Calculations on Al3InPAsSb2 in Amm2 with PET-OMAD-S (machine-learned potential) yield a bulk elastic modulus of 58 GPa.

With SOGGA, we obtain for SrLu2S2H4 in I4/mmm a bulk elastic modulus of 80 GPa.

Calculations on BaPbF4 in P4/mmm with PBEsol+D3 yield a bulk elastic modulus of 76 GPa.

With MACE-MPA-0+D3(BJ) (machine-learned potential), we obtain for LaLuCu2O2S2 in P4mm a bulk elastic modulus of 98 GPa.

With PBEsol, we obtain for AgGa2PSe2 in I-4m2 a bulk elastic modulus of 67 GPa.

With r2SCAN, we obtain for Zr4V4Sn3Ge in I4mm a bulk elastic modulus of 133 GPa.

With PET-OMat-S (machine-learned potential), we obtain for Hf2WC3 in P-3m1 a bulk elastic modulus of 273 GPa.

Calculations on SrMgZn2Al2 in P-3m1 with PBEsol yield a bulk elastic modulus of 52 GPa.